DFT results

- Mg2GeO4 in Imma, orthorhombic: SCAN0 theoretical smallest direct gap 5.927 eV [experimental value: Mg2GeO4 (spinel, Fd-3m): optical gap = 5.1 eV (film, spectroscopic ellipsometry)]
- Hf2Mn3Ga in R-3m, rhombohedral, +1% biaxial strain parallel to (0001), zero out-of-plane strain: r2SCAN density of states within about 0.2 eV of the Fermi level 0.810 states/eV per atom, energy relative to the unstrained cell 4.207 meV/atom, mean in-plane stress, positive in tension 4.596 GPa
- TaVMoRu in P4mm, tetragonal: HSEsol (remark: without LO-TO splitting) top optical phonon 341 cm⁻¹
- Rb2NaAgTiTe4 in C222, orthorhombic: MACE-MPA-0+D3(BJ) (machine-learned potential) bulk modulus 17 GPa
- YCl in R-3m, rhombohedral: PBEsol (remark: doubtful: a missing or small moment may come from starting with too little spin, or none) lowest optical phonon at the zone centre (negative if imaginary) 46.60 cm⁻¹
- Sr2TaNO3 in Cmcm, orthorhombic, under biaxial strain of -1.2% in the (010) plane: PBEsol (remark: doubtful) static permittivity 83.8
- HfNbGe2 in R-3m: TPSS density of states within about 0.2 eV of the Fermi level 0.561 states/eV per atom, mean Fermi velocity 4.035 10⁵ m/s
- Rb5AgO2Te in P4/mmm, tetragonal: r2SCAN static permittivity 7.2
- C54 RuAl2, under biaxial strain of -2% in the (001) plane: PBEsol volume 13.4 Å³ per atom
- half-Heusler TaRhSn, under biaxial strain of +1.5% in the (001) plane: r2SCAN density 11.26 g/cm³, mean distance to the nearest neighbour 2.682 Å, shortest distance from Rh to its first shell of neighbours 2.682 Å, longest distance from Rh to its first shell of neighbours 2.682 Å, strain normal to the (001) plane -1.427 %
- T′-La2CuO4 in I4/mmm, tetragonal: vdW-DF3-opt1 density of states within about 0.2 eV of the Fermi level 0.131 states/eV per atom
- TiV2C2 in R-3m, rhombohedral: HSE06 density of states within about 0.2 eV of the Fermi level 0.216 states/eV per atom
- Pt3Ni2In in P4/mmm, tetragonal: HSE06 largest spin moment on one atom 1.370 μB
- Sr2Mg2PdPtSi4 in C222, orthorhombic: HSE06 volume 19.5 Å³ per atom
- TaTiC in Pmmn, orthorhombic: PBEsol+DMFT largest lasting moment of a d shell in the paramagnet 0.070 μB, largest instantaneous moment of a d shell 1.532 μB, mass enhancement of the quasiparticles 1.036
- GaAl2As3 in P3m1, trigonal: HSE06 theoretical band gap 2.03 eV
- Mn2Al in I4/mcm, tetragonal: HSE06 (remark: not the ground state; doubtful) theoretical band gap 0.00 eV
- LaAl2GaN4 in Pmm2, orthorhombic: r2SCANh theoretical smallest direct gap 2.643 eV
- Ba3NiO4 in I4/mmm, tetragonal: r2SCAN+rVV10 (remark: doubtful) mean electron mass 0.77 electron masses
- AlB4N3P2 in R3m, rhombohedral, under biaxial strain of -2% in the (0001) plane: PBEsol energy relative to the unstrained cell 11.77 meV/atom, mean in-plane stress, positive in tension -10.45 GPa
- NbWRuC3 in Amm2, orthorhombic: LDA (remark: doubtful: it includes the strain energy of another functional's geometry) energy of formation -0.02 eV per atom
- Ru2Rh3Al5 in P4/mmm, tetragonal: r2SCAN energy of formation -1.03 eV per atom
- LaSF in P63/mmc, hexagonal: r2SCAN (remark: without LO-TO splitting) top optical phonon 328 cm⁻¹
- AgAuSb in P4/nmm, tetragonal: PBEsol volume 20.6 Å³ per atom